Computed values

Compound; Theory; Remark; Result
amorphous Sc0.7Zr0.3O1.65 on Si; r2SCAN; "a learned potential made the glass; this method failed its lab check"; "insulator density 4.135 g/cm³; insulator's optical permittivity 4.194"
film of largely disordered HfPb on a-Al2O3, with 7 interfacial O atoms per nm²; r2SCAN; "a learned potential made the glass; this method failed its lab check"; effective work function 4.218 eV
Ir (111) in contact with Sr-terminated SrMoO3 (001) (cubic perovskite type); r2SCAN+rVV10; this method failed its lab check; "work of separation 1.78 J/m²; work of adhesion (at most twice the metal's surface energy) 1.78 J/m²; contact angle 113 degrees"
Pm-3m SrTiO3(110) on F-43m InSb(110); r2SCAN+rVV10 with HSE06 band edges; -; "valence offset (film less substrate) -2.45 eV; conduction offset (film less substrate) 0.79 eV"
Cu (001) in contact with MgO (110) (rock salt type); r2SCAN+rVV10; -; spacing 2.16 Å
orthorhombic YCuS2 (100)/cubic AlSb (100) heterojunction; r2SCAN+rVV10 with HSE06 band edges; -; "valence offset (film less substrate) -1.02 eV; conduction offset (film less substrate) 0.08 eV"
Pt (111) in contact with V-terminated SrVO3 (001) (cubic perovskite type); r2SCAN+rVV10; -; spacing 2.27 Å
CoAl (110) in contact with Hf-terminated SrHfO3 (101) (orthorhombic perovskite type); r2SCAN+rVV10; this method failed a lab check: a work of adhesion's change between two substrates; "work of separation 1.79 J/m²; work of adhesion (at most twice the metal's surface energy) 1.79 J/m²; contact angle 109 degrees"
fcc Rh (110)/cubic BAs (110) interface; r2SCAN+rVV10; -; "shortest distance across 2.06 Å; interface dipole -0.64 eV"
orthorhombic ScGe (010)/tetragonal TiAlN2 (001) [rock salt (100)] interface; r2SCAN+rVV10; -; "work of separation 1.61 J/m²; shortest distance across 2.42 Å; contact potential 1.37 eV"
Fm-3m Ni(111) on Fm-3m Co(111); r2SCAN+rVV10; -; "work of separation 5.12 J/m²; shortest distance across 2.45 Å; contact potential -0.27 eV"
orthorhombic Ta3N5 (110)/tetragonal WO3 (001) interface; r2SCAN+rVV10; -; "work of separation 0.69 J/m²; shortest distance across 2.12 Å; interface dipole -0.59 eV"
tetragonal MnIr (101)/monoclinic La2Si2O7 (001) interface; r2SCAN+rVV10; this method failed a lab check: work of separation; work of separation 1.35 J/m²
Pt3Sn (111) in contact with Si3N4 (10−10) (β-silicon nitride structure); r2SCAN+rVV10; -; spacing 1.94 Å
4H-SiC (000-1)–TiB2 interface; r2SCAN with HSE06 band edges; this method failed its lab check; "electron barrier 0.45 eV; hole barrier 2.68 eV"
film of Mo3La on a-Al2O3; r2SCAN; a learned potential made the glass; "work function of the parted electrode 2.601 eV; unrelaxed work of separation 2.359 J/m²"
4H-SiC (0001)–YAu interface; r2SCAN with HSE06 band edges; this method failed its lab check; "electron barrier 1.54 eV; hole barrier 1.60 eV"
Si (110)–V3Si interface, with segregated S; r2SCAN; -; interface energy 0.60 J/m²
P42/mnm RuO2(110) on P-3m1 Ge2Sb2Te5(0001); r2SCAN+rVV10 with HSE06 band edges; this method failed a lab check: a barrier's change between two metals on one substrate; "electron barrier 0.36 eV; hole barrier -0.02 eV"
rhombohedral Ti5Al2C3 (0001)/cubic SrTiO3 (100) interface; r2SCAN+rVV10; this method failed a lab check: work of separation; work of separation 3.21 J/m²
ScAl3 on CdTe(001); r2SCAN with HSE06 band edges; this method failed its lab check; "electron barrier 0.36 eV; hole barrier 0.89 eV"
rock-salt ThP (100)/tetragonal ZnGeAs2 (100) interface; r2SCAN+rVV10; this method failed a lab check: work of separation; work of separation 1.57 J/m²
chalcopyrite MgGeP2 (110)/tetragonal AgGaS2 (110) interface; r2SCAN+rVV10; -; "work of separation 1.57 J/m²; shortest distance across 2.30 Å; interface dipole -0.35 eV"
tetragonal AlInAs2 (100) [zincblende (110)]/tetragonal AlGaAs2 (100) [zincblende (110)] heterojunction; r2SCAN+rVV10; not checked against measurements; "valence offset (film less substrate) 0.14 eV; conduction offset (film less substrate) -0.10 eV"